Simulation summary

- wurtz-stannite Ag2CdSiS4, Tl substituting for Cd, 1 of 4 replaced: r²SCAN+D3(BJ) total spin moment per cell 1 Bohr magnetons, largest local magnetic moment (spin contribution) 0.185 Bohr magnetons
- MoSTe in Pnma, P substituting for S, 1 in 8: r²SCAN+rVV10 (remark: doubtful: the moment doesn't fit the electron count, so bands are partly filled on this k-mesh) total spin moment per cell 0.774 Bohr magnetons, largest local magnetic moment (spin contribution) 0.182 Bohr magnetons
- rubidium iron sulfide (RbFeS2) in C2/m, Cl substituting for S (2-fold site), 1 of 20 replaced: r²SCAN (remark: doubtful: the cell isn't fully relaxed) total spin moment per cell 1 Bohr magnetons, largest local magnetic moment (spin contribution) 3.429 Bohr magnetons
- Sr2ZrPbO6 in P21/c, La substituting for Zr, 1 in 4: r²SCAN total spin moment per cell 1 Bohr magnetons, largest local magnetic moment (spin contribution) 0.130 Bohr magnetons
- Cd4Zn3SeTe6 in R3m, Bi substituting for Te (site 3 of 6), 1 of 18 replaced: r²SCAN (remark: doubtful: the moment doesn't fit the electron count, so bands are partly filled on this k-mesh) total spin moment per cell 0.556 Bohr magnetons, largest local magnetic moment (spin contribution) 0.119 Bohr magnetons
- ordered W0.5Mo0.5S0.5Te1.5 in Cm, As substituting for Te (site 1 of 3), 1 of 12 replaced: r²SCAN+rVV10 (remark: doubtful: the moment doesn't fit the electron count, so bands are partly filled on this k-mesh) total spin moment per cell 0.729 Bohr magnetons, largest local magnetic moment (spin contribution) 0.146 Bohr magnetons
- Zr2Br5Cl in Amm2, Ti substituting for Zr, 1 in 8: B3PW91 total spin moment per cell 2 Bohr magnetons, largest local magnetic moment (spin contribution) 1.362 Bohr magnetons
- YZnPS, As substituting for S in a sheet, 1 of 8 replaced: GGA-PBEsol (remark: doubtful: the moment doesn't fit the electron count, so bands are partly filled on this k-mesh) total spin moment per cell 0.587 Bohr magnetons, largest local magnetic moment (spin contribution) 0.227 Bohr magnetons
- tin platinum oxide (SnPtO4) in I41md, N substituting for O (next to 1 Pt and 2 Sn), 1 of 16 replaced: WC total spin moment per cell 1 Bohr magnetons, largest local magnetic moment (spin contribution) 0.693 Bohr magnetons
- rubidium gallium bismuth hydride (RbGaBiH) in P3m1, neutral H vacancy, simulation box of 36 atoms: r²SCAN0 total spin moment per cell 1 Bohr magnetons, largest local magnetic moment (spin contribution) 0.167 Bohr magnetons
- strontium ruthenium oxide (Sr2Ru3O8) in C2/m, neutral Ru vacancy (site 1 of 2), simulation box of 26 atoms: HSE03 total spin moment per cell 8 Bohr magnetons, largest local magnetic moment (spin contribution) 1.856 Bohr magnetons
- Nb4MoSSe9 in R3m, Sb substituting for Se (site 8 of 9), Sb doping level: 3.7%: rVV10 (remark: doubtful) total spin moment per cell 2.178 Bohr magnetons
- In3Al3PAs5 in R3, Sn substituting for Al (site 3 of 3), 1 of 6 replaced: PBE0 (remark: doubtful) total spin moment per cell 0.996 Bohr magnetons
- L11 PtCu, Cr substituting for Cu, 1 of 16 replaced: GGA-PBEsol (remark: doubtful) total spin moment per cell 3.339 Bohr magnetons
- ordered In0.875Ga0.125P0.625As0.375 in P3m1, neutral P vacancy (site 2 of 5), simulation box of 48 atoms: GGA-PBEsol (remark: doubtful) total spin moment per cell 0.102 Bohr magnetons, largest local magnetic moment (spin contribution) 0.008 Bohr magnetons
- SrLaAgS2Te in Cmcm, Bi substituting for Te, Bi doping level: 16.7%: r²SCAN (remark: doubtful: the k-mesh, or the interpolation on it, may be too coarse) total spin moment per cell 0.333 Bohr magnetons, largest local magnetic moment (spin contribution) 0.094 Bohr magnetons
- trigonal potassium germanium fluoride, neutral K vacancy, simulation box of 27 atoms: vdW-DF-cx total spin moment per cell 1 Bohr magnetons, largest local magnetic moment (spin contribution) 0.065 Bohr magnetons
- tetragonal perovskite strontium hafnium oxide, Na substituting for Hf, Na doping level: 25%: r²SCAN total spin moment per cell 3.003 Bohr magnetons, largest local magnetic moment (spin contribution) 0.470 Bohr magnetons
- Fe2Pd9Ni in P4/mmm, neutral Ni vacancy, 48-atom cell: r²SCAN+rVV10 (remark: doubtful) total spin moment per cell 42.24 Bohr magnetons
- ferric fluoride (FeF3) in I41/amd, Zn substituting for Fe, 1 of 8 replaced: GGA-PBEsol (remark: doubtful: the moment doesn't fit the electron count, so bands are partly filled on this k-mesh) total spin moment per cell 4.698 Bohr magnetons, largest local magnetic moment (spin contribution) 3.953 Bohr magnetons
- K2H6CoP2O8 in C2/m, S substituting for O (2-fold site), 1 in 16: r²SCAN total spin moment per cell 6 Bohr magnetons, largest local magnetic moment (spin contribution) 2.674 Bohr magnetons
- sodium ferrite (NaFeO2) in Pc, F substituting for O (site 2 of 2), 1 of 16 replaced: r²SCAN+rVV10 total spin moment per cell 1 Bohr magnetons, largest local magnetic moment (spin contribution) 3.708 Bohr magnetons
- anticotunnite dilithium oxide, As substituting for O, 1 of 16 replaced: PBEsol+D3(BJ) total spin moment per cell 1 Bohr magnetons, largest local magnetic moment (spin contribution) 0.257 Bohr magnetons
- manganese iron tantalum oxide (Mn2FeTaO6) in R3, Cr substituting for Mn (site 1 of 2), 1 of 8 replaced: r²SCAN total spin moment per cell 17 Bohr magnetons, largest local magnetic moment (spin contribution) 4.264 Bohr magnetons
- Cs2Fe2TeI7 in P1, two widely spaced dopants: PBEsol+U (remark: not the ground state) total spin moment per cell 18 Bohr magnetons, largest local magnetic moment (spin contribution) 3.860 Bohr magnetons
- Cd3Hg3S4Te2 in P3m1, As substituting for Te (site 1 of 2), 1 of 6 replaced: GGA-PBEsol (remark: doubtful) total spin moment per cell 0.106 Bohr magnetons, largest local magnetic moment (spin contribution) 0.021 Bohr magnetons
- RbB2NbO6 in Pmn21, Mo substituting for Nb, 1 of 4 replaced: MS0 total spin moment per cell 0.999 Bohr magnetons, largest local magnetic moment (spin contribution) 0.844 Bohr magnetons
- cubic perovskite cesium cadmium trichloride, neutral Cd vacancy, simulation box of 40 atoms: TASK (remark: doubtful: the moment doesn't fit the electron count, so bands are partly filled on this k-mesh) total spin moment per cell 0.746 Bohr magnetons, largest local magnetic moment (spin contribution) 0.035 Bohr magnetons
- MnPd7 in Fm-3m, Cu substituting for Pd (next to 12 Pd), 1 in 28: GGA-PBEsol (remark: not the ground state; doubtful) total spin moment per cell 22.45 Bohr magnetons
- ordered Ga0.875Al0.125Te0.375Se0.625 in P3m1, Br substituting for Se (site 2 of 5), 1 of 15 replaced: vdW-DF2 (remark: doubtful) total spin moment per cell 0.468 Bohr magnetons, largest local magnetic moment (spin contribution) 0.020 Bohr magnetons
- strontium vanadium oxide (SrV2O5) in P21/m, neutral O vacancy (next to 1 V), simulation box of 32 atoms: vdW-DF-cx total spin moment per cell 2 Bohr magnetons, largest local magnetic moment (spin contribution) 2.417 Bohr magnetons
- Ti-Nb-Fe compound TiNbFe4 in F-43m, Cu substituting for Fe, 1 of 16 replaced: LDA (remark: doubtful: the result may owe much to the strain of another method's geometry) total spin moment per cell 16.12 Bohr magnetons, largest local magnetic moment (spin contribution) 1.377 Bohr magnetons